Computed values

AuBiBr₆Tl₂ (P1) | r2SCAN+rVV10 | theoretical direct band gap: 2.64 eV | bandgap calculated with spin–orbit coupling (SOC): 2.19 eV
Br₁₀Pr₆Ru (P-1) | r2SCAN+rVV10 (remark: 4f levels left out) | theoretical direct band gap: 0.33 eV
mikasaite (Fe₂O₁₂S₃) | r2SCAN+U | theoretical direct band gap: 2.59 eV
Ca₂Ga₂O₅ (Ima2) | DFT-r2SCAN | theoretical direct band gap: 3.00 eV
Ti2IBr3 (Pmn21) | r2SCAN+U+rVV10 | theoretical direct band gap: 2.16 eV | bandgap calculated with spin–orbit coupling (SOC): 2.07 eV
Mg3MoN4 (Pmn21) | DFT-r2SCAN | theoretical direct band gap: 3.52 eV
BaMg₂O₃ (Immm) | DFT-r2SCAN | theoretical direct band gap: 4.02 eV
cinnabar (HgS) (P3221) | r2SCAN+rVV10 | theoretical direct band gap: 1.69 eV | bandgap calculated with spin–orbit coupling (SOC): 1.62 eV; vs experiment: band gap = 2.0 eV (α (cinnabar, hexagonal)), band gap = 2.0 eV (hexagonal, 300 K)
Li(XeF2)3(AsF6) (P21) | r2SCAN+rVV10 | theoretical direct band gap: 3.68 eV | bandgap calculated with spin–orbit coupling (SOC): 3.47 eV
monoclinic Ga₂S₃ | DFT-r2SCAN | theoretical direct band gap: 2.33 eV; vs experiment: band gap = 3.2 eV
RuSi₀.₇₅Ge₀.₂₅ (P2₁3), random substitutional alloy | DFT-HSE06 | theoretical direct band gap: 0.80 eV | theoretical band gap bowing parameter: 0.19 eV
B₆HfO₁₈Sr₇ (R-3) | DFT-r2SCAN | theoretical direct band gap: 5.04 eV | bandgap calculated with spin–orbit coupling (SOC): 4.99 eV
Br₄PbSr (P2/m) | r2SCAN+rVV10 | theoretical direct band gap: 3.80 eV | bandgap calculated with spin–orbit coupling (SOC): 3.02 eV
B₆Ba₂O₁₂Zn (P-1) | DFT-r2SCAN | theoretical direct band gap: 5.08 eV
BaAgP₀.₅Sb₀.₅ (P6₃/mmc), random substitutional alloy | DFT-HSE06 | theoretical direct band gap: 1.06 eV | theoretical band gap bowing parameter: -0.13 eV
pyrochlore Ca₂O₇Ru₂ | DFT-r2SCAN | theoretical direct band gap: 0.17 eV